Calculated properties

formula & space group & system & method & remark & net spin moment [μB/atom] \\
\hline
Fe$_{3}$AlSi & Pm$\bar{3}$m & - & r²SCAN & - & 1.17 \\
CoAl & P213 & - & r²SCAN & doubtful & 0.32 \\
Co$_{2}$Ni$_{2}$Cu & R$\bar{3}$m & under biaxial strain of -1.5% in the (0001) plane & GGA-PBEsol & - & 0.87 \\
SbFeO$_{3}$ & R3c & under +0.75% shear between [11$\bar{2}$0] and [0001] & GGA-PBE & - & 0.00 \\
rutile VO$_{2}$ & - & uniaxial strain ∥ [100]: +3%, transverse dimensions constant & DFT-LDA & - & 0.29 \\
KFe2As2 & I4/mmm & - & GGA-PBEsol & - & 0.33 \\
Fe$_{2}$AsO$_{5}$ & C2/c & - & r²SCAN & - & 0.00 \\
TiNbO$_{4}$ & I$\bar{4}$m2 & under +3.38% shear between [100] and [001] & GGA-PBE & - & 0.10 \\
tetragonal perovskite CaMnO$_{3}$ & - & - & DFT-LDA & - & 0.00 \\
TiMnRh$_{6}$ & P6$_{3}$/mmc & - & GGA-PBE & - & 0.00 \\
Co3Ge2 & P-6m2 & -0.75% uniaxial strain along [0001] & optB88-vdW & - & 0.36 \\
Y$_{2}$FeAlO$_{6}$ & Fm$\bar{3}$m & - & GGA-PBEsol & - & 0.10 \\
HfFeSb & Pmc2$_{1}$ & - & GGA-PBE & - & 0.00 \\
AgFeC$_{2}$O$_{6}$ & R$\bar{3}$ & uniaxial strain ε = -2% along [0001] & r²SCAN & not the ground state & 0.50 \\
LiVC$_{2}$O$_{6}$ & R32 & - & SCAN & - & 0.20 \\
Sr$_{2}$HgCrS$_{4}$ & P4/mmm & under +4.5% shear between [001] and [100] & GGA-PBE & - & 0.00 \\